{"formula": "gas-phase dissociative ionization e⁻ + SiF3(Me-amd) → SiF2(Me-amd)⁺ + F + 2 e⁻", "case": "Me-amd: N,N'-dimethylacetamidinato", "xc": "B2GP-PLYP-D3(BJ)//ωB97X-D3(BJ)", "remark": "not checked against measurements", "thermochemical threshold energy at 0 K [eV]": 11.64}
{"formula": "aqueous reaction H2O + H16Si10 (SMILES [SiH2]1[SiH]2[SiH2][SiH]3[SiH2][SiH]1[SiH2][SiH]([SiH2]2)[SiH2]3) → H18OSi10 (SMILES O[SiH2][SiH]1[SiH2][SiH]2[SiH2][SiH2][SiH2][SiH]([SiH2]1)[SiH2]2)", "case": "purely implicit solvation in pure water, undissociated molecules at 1 M", "xc": "r2SCAN-D4/SMD//B3LYP-D4", "remark": "checked against only a few measurements", "Gibbs energy of reaction at 25 °C [kJ/mol]": -24.7}
{"formula": "biaxially strained (−3.0%) clean Si(001)-(2×1)", "case": "reaction Al (second layer) + Si (top layer) → Al (top layer) + Si (second layer) (direct exchange between the top two layers; the two bonded atoms swap places directly, with no adatom or vacancy to help), 2.22 nm² slab cell", "xc": "RPBE//r2SCAN+rVV10", "remark": "not checked against measurements; its electronic state is in doubt; the reference surface relaxed to a lower form", "activation barrier [eV]": 0.88, "reverse barrier (from an intermediate) [eV]": 1.47}
{"formula": "α-AlF3 (01-12) surface with one additional AlF3 unit on it", "case": "reaction Al* + NMe3(g) → Al(NMe3)* at the added Al atom (originally bonded to 5 F), lateral cell area of 1.92 nm²", "xc": "RPBE//r2SCAN+rVV10", "remark": "not checked against measurements; a state may be metastable", "reaction energy of the ligand's uptake [eV]": -0.79}
{"formula": "a-HfO2 (6.7 OH/nm²)", "case": "C atom (bonded to 3 H and C) of intact adsorbed MeCHO, coverage 0.84 × 10¹⁴ cm⁻²", "xc": "r2SCAN ΔSCF on r2SCAN+rVV10 geometries", "remark": "not checked against measurements; one small patch, and a learned potential made the glass; a bond of the surface opens", "core-level C 1s binding-energy shift (relative to C bonded to 3 H and C in gaseous MeCHO) [eV]": -1.90, "initial-state part of the C 1s shift (relative to C bonded to 3 H and C in gaseous MeCHO) [eV]": -0.67, "final-state (screening) part of the C 1s shift (relative to C bonded to 3 H and C in gaseous MeCHO) [eV]": -1.23}
{"formula": "ruthenium aluminide", "sg": "Pm-3m", "case": "randomly located ruthenium vacancy defects (V_Ru), c = 11.8/100 per lattice site, or 24% relative to Ru sites only", "xc": "r2SCAN on PBEsol geometries", "density of states at the Fermi level [states/(eV atom)]": 0.61}
{"formula": "amorphous In-Ga-Zn oxide (In:Ga:Zn = 1:3:2)", "case": "O atom (neighbours Ga at 1.81 Å (which has 4 O), Zn at 1.98 Å (4 O), Ga at 2.04 Å (5 O); 2.53 Å from the defect) at interstitial H (charge -1; as H on metal; nearest metals Zn at 1.7 Å, Zn at 1.7 Å, Zn at 2.4 Å, Zn at 3.1 Å and In at 3.1 Å)", "xc": "r2SCAN meta-GGA", "remark": "not checked against measurements; a learned potential made the glass; usually not the lowest form at this charge; without the cell's charged background, about 0.2 eV higher per unit of positive charge; with the core hole its sign may differ", "initial-state O 1s binding-energy shift (relative to its element's mean in the defect-free film) [eV]": -0.06, "initial-state O 1s binding-energy shift (relative to the same atom without the defect) [eV]": -0.34}
{"formula": "an adlayer of atomic Al on Al/Ni-terminated NiAl(110)", "case": "0.94 nm² cell", "xc": "optB88-vdW//rev-vdW-DF2", "remark": "not checked against measurements; lies above a mixture of thinner and denser layers in rev-vdW-DF2", "mean formation energy per adsorbate (4.3 per nm², against Al(s)) [eV]": -0.11, "mean formation energy per adsorbate (6.4 per nm², against Al(s)) [eV]": -0.19, "mean formation energy per adsorbate (8.5 per nm², against Al(s)) [eV]": -0.24, "mean formation energy per adsorbate (10.7 per nm², against Al(s)) [eV]": -0.28}
{"formula": "germania", "sg": "P42/mnm", "case": "slip along [110] on the (001) plane, interplanar spacing 1.44 Å at the slip plane", "xc": "PBEsol on r2SCAN geometries", "remark": "not checked against measurements; a relaxation didn't converge; the crystal came apart on this path, so it's no barrier to slip", "unstable stacking fault energy (relaxed only along the normal) [mJ/m²]": 5116}
{"formula": "the gas-phase ion-pair formation e⁻ + IrH(CO)3 → IrH(CO)2⁻ + CO⁺ + e⁻", "xc": "CCSD(T)//ωB97X-D3(BJ)", "remark": "not checked against measurements", "thermochemical threshold energy at 0 K [eV]": 14.19}
{"formula": "c-boron nitride", "case": "interstitial Li (Li_i), defects of charge +1, ignoring scattering from mobile carriers", "xc": "HSE06 (partly with r2SCAN force constants) + T-matrix and Boltzmann transport", "remark": "the same calculation in r2SCAN missed its lab check on dopants that give free carriers; the defect's scattering is probably a little low", "threshold defect concentration (lowering the lattice thermal conductivity at 300 K by 10%) [cm⁻³]": 2.8e+19, "threshold defect concentration (lowering the lattice thermal conductivity at 300 K by 50%) [cm⁻³]": 5.2e+20}
{"formula": "CNH/Ni(111) adsorption system", "xc": "RPBE//rev-vdW-DF2", "remark": "the same calculation in rev-vdW-DF2 missed its lab check", "formation energy (against CH4(g), NH3(g) and H2(g)) [eV]": 2.20}
{"formula": "single ruthenium adatom at a B step with a triangular microfacet on Ru(0001), with Ge in every third edge site", "xc": "transition-state theory on RPBE with PBEsol's prefactor", "remark": "the same calculation in r2SCAN+rVV10 missed its lab check on barriers; the adatom is metastable, as it's lower once it enters or rearranges the surface; functionals disagree on its spin; the added element's arrangement is assumed", "rate per path of hopping on the terrace (25 °C) [s⁻¹]": 0.19, "rate per path of hopping on the terrace (100 °C) [s⁻¹]": 89, "rate per path of hopping on the terrace (250 °C) [s⁻¹]": 97000, "rate per path of hopping on the terrace (400 °C) [s⁻¹]": 4.7e+06}
{"formula": "amorphous In-Ga-Zn-O (In:Ga:Zn = 2:3:1)", "case": "Ga atom (bonded to 5 O; 2.63 Å from the defect) at interstitial H (charge -1; as a hydroxyl; nearest metals Ga at 2.5 Å, Ga at 2.6 Å, Ga at 2.6 Å, In at 2.9 Å and In at 2.9 Å)", "xc": "HSE06 on r2SCAN geometries", "remark": "such values missed their lab check; a learned potential made the glass; it may ionize in a larger cell; metals trap two of the electrons, and in HSE06 such forms are almost never as stable as charge +1; the sign means little, as η is near 1", "quadrupole coupling C_Q of ⁷¹Ga [MHz]": 26.6}
{"formula": "gas-phase CHClBr2 fragmenting into CHClBr and atomic bromine", "xc": "CCSD(T)//ωB97X-D3(BJ)", "remark": "not checked against measurements", "bond dissociation energy at 0 K [eV]": 2.51}
{"formula": "amorphous InGaZnO4 with a low mass density of 4.75 g cm⁻³", "case": "O atom (bonded to 2 In and 1 Ga; 3.85 Å from the defect) at an O vacancy (charge +2; the missing O was bonded to 2 In and 1 Zn; nearest metals In at 2.5 Å, Zn at 2.6 Å, In at 2.7 Å, Ga at 3.3 Å and Ga at 3.6 Å)", "xc": "r2SCAN meta-GGA", "remark": "not checked against measurements; a learned potential made the glass; the structure isn't a minimum in HSE06; includes a lasting rearrangement of the glass; without the cell's charged background, about 0.2 eV higher per unit of positive charge; with the core hole its sign may differ", "initial-state O 1s binding-energy shift (relative to its element's mean in the defect-free film) [eV]": 0.18, "initial-state O 1s binding-energy shift (relative to the same atom without the defect) [eV]": 0.16}